optB88-vdW//rev-vdW-DF2 predicts that chd adsorbed on Ru(0001) precovered with 9.8 O per nm² (1.02 nm² cell, chd: 1,3-cyclohexadiene) (remark: the same calculation in rev-vdW-DF2 missed its lab check on clean surfaces; the layer rearranges into a higher form than its reference, and a lower one may exist) has an adsorption energy (negative if bound) of -1.40 eV and a change in adsorption energy from the clean surface (positive if weaker) of 0.89 eV.

RPBE-D3//r2SCAN+rVV10 predicts that SiMe3(NMe2) adsorbed on amorphous SiO2 with 4.1 Si-CH3 per nm² (coverage 0.69 per nm², intact) (remark: not checked against measurements; one small patch, and a learned potential made the glass) has an adsorption energy (negative if bound) of -0.65 eV.

rev-vdW-DF2//r2SCAN+rVV10 predicts that I2-adsorbed hydroxylated α-Al₂O₃ (0001) surface, 15.3 bridging OH groups/nm² (molecular adsorption, coverage 0.73 nm⁻²) (remark: not checked against measurements) has an adsorption energy (negative if bound) of -0.76 eV.

ωB97M-V//r2SCAN+rVV10 gives adsorbed atomic Cl on an unpassivated amorphous HfO₂ surface (coverage of 0.84 nm⁻²) (remark: not checked against measurements; one small patch, and a learned potential made the glass) an adsorption energy (negative if bound) of -1.49 eV and an adsorption energy (against half a free Cl2 molecule) of -0.24 eV.

HSE06-D3//r2SCAN+rVV10 predicts that N₂O on H-terminated Si(111), all top-layer Si dangling bonds capped by H (molecular adsorption, coverage 0.87 nm⁻²) (remark: not checked against measurements; at best metastable, as a reacted form is lower in r2SCAN+rVV10) has an adsorption energy (negative if bound) of -0.16 eV.